We ran r2SCAN+rVV10 on Sn2O3 [R-3] and found that its volume is 16.8 Å³ per atom. We ran r2SCANh on orthorhombic O16Sn7V [No. 71] and found that its volume is 11.7 Å³ per atom. When trigonal Ga2Li6Mg [No. 164] is calculated with r2SCAN+rVV10, the volume is 16.2 Å³ per atom. When trigonal Al14CCo28Si28 [No. 143] (non-spin-polarized) is calculated with DFT (r2SCAN), the volume is 11.9 Å³ per atom.